Simulation summary

With PBEsol, we obtain for C substituting for As (next to 2 Al, 2 Ga and 2 Sc) in ScGaAl2As4 (I4/mmm) (1 in 16) an energy of substitution of 1.66 eV.
Calculations on Cl substituting for S (site 4 of 5) in Ba4Se3S5 (P1) (1 in 15) with PET-OMAD-S+D3(BJ) (machine-learned potential) yield an energy of substitution of -0.81 eV.
Calculations on F_O (site 1 of 3) in Ta2O5 (Cmmm, orthorhombic) (1 of 20 replaced) with SevenNet-l3i5 (machine-learned potential) yield an energy of substitution of -0.55 eV.
With SevenNet-0 (machine-learned potential), we obtain for Ge_Bi in Li6SbBi (R-3m, rhombohedral) (in-plane biaxial strain of -0.5%, (0001) orientation (pseudocubic {111}), 1-in-4 substitution) an energy of substitution of 0.79 eV.
Calculations on Rh substituting for Cu in Cu3Pt (Pm-3m) (1 in 24) with PBE yield an energy of substitution of 0.67 eV.
Calculations on Bi_Ge in Si2CGe (P3m1, trigonal) (1 of 9 replaced) with r²SCAN (remark: doubtful: it includes the strain energy of another functional's geometry) yield an energy of substitution of 3.04 eV.
Calculations on Ge_Ga (site 1 of 4) in Ga4Se3S (P3m1, trigonal) (1 of 16 replaced) with LDA (remark: doubtful: it includes the strain energy of another functional's geometry) yield an energy of substitution of 1.61 eV.
With PBEsol, we obtain for C_N in w-BN (P6_3mc, hexagonal) (1 of 36 replaced) (remark: doubtful: it includes the strain energy of another functional's geometry) an energy of substitution of 4.62 eV.
With PET-OMat-S (machine-learned potential), we obtain for Sb_Se in trigonal Se (1 of 27 replaced) (remark: doubtful: it includes the strain energy of another functional's geometry) an energy of substitution of -0.26 eV.
With r²SCAN, we obtain for Bi_Zn (site 3 of 3) in Mg2Zn3Te5 (Cm, monoclinic) (1 of 9 replaced) (remark: doubtful: it includes the strain energy of another functional's geometry) an energy of substitution of 2.43 eV.
Calculations on Zr_Ti (next to 3 S and 3 Se) in TiSnS3Se (P3m1, trigonal) (1 of 6 replaced) with r²SCAN+D3(BJ) yield an energy of substitution of -0.90 eV.
Calculations on Br_S (next to 3 Mo) in WMoS2Te2 (P3m1, trigonal) (1 of 8 replaced) with rev-vdW-DF2 yield an energy of substitution of 1.00 eV.
Calculations on Cd_Pb in inverse perovskite Ca3PbO (1 of 8 replaced) with BLYP (remark: doubtful: it includes the strain energy of another functional's geometry) yield an energy of substitution of 1.18 eV.
Calculations on Ga_Ge in WMoGe2Si2 (Cmmm, orthorhombic) (1 of 12 replaced) with PBE yield an energy of substitution of -0.16 eV.
With MACE-MPA-0 (machine-learned potential), we obtain for Ce_Al in GaAlO3 (R32, rhombohedral) (1 of 8 replaced) an energy of substitution of 1.04 eV.
Calculations on Ge_Si in diamond cubic Si (Fd-3m, cubic) (1 of 32 replaced) with SevenNet-l3i5 (machine-learned potential) yield an energy of substitution of 0.04 eV.